Simulation summary

formula  space group  theory  cell volume per atom [Å³ per atom]
Zr3AuP  Cmcm  r²SCAN  20.6